aqueous-phase oxidation of Ge(SiH₃)(OH)₂-SiH₃ (a cluster representing SiGe) at the Ge-Si bond by the ClO⁻ ion, 3 further explicit waters, etchant at 1 mol/L, multistep oxidation / ωB97M-V/SMD//B3LYP-D4 (remark: this method missed its lab check) / free energy of the pre-reaction complex with respect to the isolated reactants at 25 °C: 19.9 kJ mol⁻¹ / relative Gibbs energy of TS1 (Si-O formation, 25 °C, separated reactants taken as zero): 36.1 kJ mol⁻¹ / G(intermediate) − G(separated reactants) with the bond still intact at 25 °C: 33.4 kJ mol⁻¹ / Gibbs energy of the second transition state relative to the separated reactants (Ge-O forms, Ge-Si breaks and O-Cl breaks, 25 °C): 41.7 kJ/mol / Gibbs energy ΔG of the post-reactive complex relative to the reactants at infinite separation (25 °C): -420.9 kJ mol⁻¹
ZrNiH (zirconium nickel hydride) in Cmcm, r2SCAN structure, axes a < c < b / LAK / resistivity–mean free path product for transport along a, constant-λ approximation: 7.04 ×10⁻¹⁶ Ω m² / resistivity–mean free path product for transport along b, constant-λ approximation: 33.1 ×10⁻¹⁶ Ω m² / resistivity–mean free path product for transport along c, constant-λ approximation: 9.14 ×10⁻¹⁶ Ω m² / resistivity-mean free path product ρλ in the constant-λ approximation (from the orientationally averaged conductivity): 10.6 ×10⁻¹⁶ Ω m²
a-InGaZnO₄ (cooling rate 3 K/ps), In atom (bonded to 6 O at 2.09 to 2.38 Å), defect-free, quenched sample 4 / HSE06 on r2SCAN geometries (remark: such values missed their lab check, which had only other elements; a learned potential made the glass) / indium-115 quadrupolar coupling C_Q: -245 MHz
electron-induced cleavage of a free Mo(CO)(PH₃) molecule into neutral Mo(PH₃), the CO⁺ fragment ion and 2 outgoing electrons / PBE0-D3(BJ)//ωB97X-D3(BJ) (remark: not checked against measurements; a ground state's spin is unsure; a species has a lower, rearranged form; the neutral has a lower form) / E_th (thermochemical, 0 K): 15.47 eV
gaseous Si(iPr)Cl3 / PBE0-D3(BJ) / dipole moment: 2.24 D / HOMO energy level: -8.67 eV / calculated energy difference between the LUMO and the HOMO: 8.32 eV / zero-point vibrational correction: 261.9 kJ mol⁻¹ / standard molar entropy at 298 K: 410 J/(mol K) / harmonic wavenumber of the most intense infrared absorption: 598 1/cm
the aqueous cleavage of the Si-O bond of Si(OSiH3)2(CH3)-OSiH3 (a cluster model of a low-k organosilicate) by NH2O⁻, 3 further explicit waters, etchant at 1 mol/L, associative path / r2SCAN-D4/SMD//B3LYP-D4 (remark: this method missed its lab check; the change with temperature is unreliable) / log10 of the pseudo-first-order Eyring rate constant per bond in s⁻¹ at 80 °C and 1 mol/L etchant: 4.2
Ir(111), with a quarter layer of O in fcc hollows (2×2), surface O atom (bonded to 3 Ir, and to Si of the adsorbate; 0.2 Å above the adsorbate-free surface's top heavy atom) beside reacted SiMe3Cl (split into C3H9Si (on O) and Cl (on Ir)), coverage 0.98 per nm² / r2SCAN ΔSCF on r2SCAN+rVV10 geometries (remark: its lab check passed, but had no case like this; other products may be lower) / O 1s core-electron binding energy (CEBE) from E_F on a scale anchored to one measured line: 530.58 eV
zinc blende GeSi in F4̄3m, Pt_Si / HSE06 (remark: spin-orbit coupling matters here, and is left out; less sure for a partly filled d or f shell) / charge-state transition level (+1/0) referenced to the VBM: 0.22 eV / charge-state transition level (+1/0) under the CBM: 0.87 eV / charge-state transition level (0/−1) referenced to the VBM: 0.78 eV / charge-state transition level (0/−1) under the CBM: 0.31 eV
Ge dangling bond with three Ge back-bonds in the near-interface region of Ge(001) covered by GeO₂, model 2, 2.3 Å into the Ge from interface 1 / TASK (remark: one site in one model; one charge is only metastable; the same calculation in HSE06 failed its lab check on Si and SiC) / trap energy E_T − E_V for the +1/0 transition, referenced to the Ge valence band: -0.53 eV / trap energy E_T − E_V for the 0/-1 transition, referenced to the Ge valence band: -0.16 eV
the gas-phase dissociative electron attachment e⁻ + Mo(CF3)Cl5 → Mo(CF3)Cl4 + Cl⁻ / PBE0-D3(BJ)//ωB97X-D3(BJ) (remark: not checked against measurements) / E_th (thermochemical, 0 K): -2.07 eV
amorphous indium gallium zinc oxide with an atomic ratio of In:Ga:Zn = 4:2:3, O atom (neighbours Zn at 2.02 Å (which has 4 O), In at 2.06 Å (6 O), Zn at 2.07 Å (4 O), In at 2.14 Å (5 O)), defect-free, quenched sample 3, rearranged to a lower form, 1 eV broadening, energy scale calibrated to ZnO's measured peak / r2SCAN with half a core hole (remark: such values missed their lab check; a learned potential made the glass) / E_onset (O K-edge, σ = 0.25 Mb): 531.15 eV / intensity-weighted mean energy of the O K-edge absorption (528–548 eV): 538.69 eV / oxygen K-edge absorption peak energy (1st of 4 peaks): 532.4 eV / position of the 2nd of 4 oxygen K-edge absorption peaks: 535.3 eV / oxygen K-edge NEXAFS peak position (3rd peak out of 4): 536.7 eV / energy of the 4th of 4 peaks in the oxygen K-edge X-ray absorption spectrum: 538.8 eV
w-Al₀.₆₇Sc₀.₃₃N:La with La at 16.7% of cation sites, stress-free, one quasi-random Al24Sc16La8N48 cell, lowest unconstrained path found for polarization reversal in 48 formula units / HSE06 on r2SCAN+rVV10 geometries (remark: not checked against measurements) / polarization switching barrier: 31.1 meV per formula unit